[PBEsol] Al₂InScCu₄S₄Se₄ (C2, No. 5), +2% biaxial strain in the (100) plane: hole mass (harmonic mean over directions) = 0.969 m_e, energy relative to the unstrained cell = 5.453 meV/atom, mean in-plane stress, positive in tension = 2.179 GPa
[r²SCAN+rVV10] orthorhombic potassium aluminate, -0.8% biaxial strain in the (001) plane (remark: doubtful): hole mass (harmonic mean over directions) = 3.363 m_e
[rev-vdW-DF2] CN₂OSe₂ (P2₁2₁2₁, No. 19), at 1 GPa: hole mass (harmonic mean over directions) = 3.169 m_e
[r2SCAN] Al₄PAsSb₂ (Cm, No. 8), -1.5% uniaxial strain along [001]: hole mass (harmonic mean over directions) = 0.257 m_e, energy relative to the unstrained cell = 1.842 meV/atom, uniaxial stress, positive in tension = -1.544 GPa
[rev-vdW-DF2] magnesium metagermanate (P4mm, No. 99) (remark: doubtful): hole mass (harmonic mean over directions) = 1.255 m_e
[WC] strontium stannate (Imma, No. 74), +2% biaxial strain in the (100) plane (remark: doubtful): hole mass (harmonic mean over directions) = 1.588 m_e
[rMS-RPBEl] BiSe2 (C2/m): hole mass (harmonic mean over directions) = 0.234 m_e
[PBEsol] NiAs-type BaO (P63/mmc), on the lattice of RaO: hole mass (harmonic mean over directions) = 0.829 m_e, median energy of the optical transitions = 6.778 eV
[r2SCAN] calcium silicofluoride (R3̄, No. 148) (remark: doubtful: it relaxed to a cell whose proportions differ from the given one's by over 8%): hole mass (harmonic mean over directions) = 8.472 m_e
[PBEsol] CsCaBiBr6 (P-31m) (remark: doubtful): hole mass (harmonic mean over directions) = 1.630 m_e
[rev-vdW-DF2] 1T-HfSe2 (P-3m1), +3% uniaxial strain along [0001]: hole mass (harmonic mean over directions) = 0.243 m_e, energy relative to the unstrained cell = 2.130 meV/atom, uniaxial stress, positive in tension = 0.910 GPa
[r2SCAN] TiSeO₅ (C2/c, No. 15): hole mass (harmonic mean over directions) = 1.685 m_e